Mo2NiPt3 (Pmma) by r²SCAN => net magnetization 0.00 μB/atom
Ti8C (Fm-3m) by r²SCAN => mean atomic volume 16.1 Å3/atom
Be3Bi2P4 (P1) by r²SCAN+rVV10 => mean atomic volume 19.9 Å3/atom
RbNa4Hf3Ti4Te14 (P-3m1) by r²SCAN => mean atomic volume 29.3 Å3/atom
ScAu2Zn (331) (Fm-3m) by r²SCAN => surface energy γ 1.19 J m⁻²
Fr2CsAu3Bi2 (R-3m) by HSE06 => calculated E_g^dir 1.68 eV, calculated energy gap including spin-orbit interaction 1.44 eV
LaMg2ScO5 (P21/c) by r²SCAN => calculated band-gap energy 3.61 eV
CuFeVO5 (C2/c) by r²SCAN => mean atomic volume 11.7 Å3/atom
VPdAu (Imm2), (101) surface by LDA => surface energy γ 2.29 J m⁻²
Ca4P2Te (110) (I-42d) by r²SCAN+rVV10 => surface energy γ 0.92 J m⁻²
Co5Ni2In11 (F222) by r²SCAN => mass per unit volume 8.56 g cm⁻³, energy relative to the most stable decomposition products 59 meV atom⁻¹, cohesive energy 3.31 eV atom⁻¹, electronic DOS g(E_F) 0.40 per eV per atom
SrMg4O5 (I4) by r²SCAN+rVV10 => net magnetization 0.00 μB/atom